1. amorphous Ge15Si15Sb14Se28.6S27.4: HSE06 (remark: a learned potential made the glass) calculated E_g (without band tails) 2.18 eV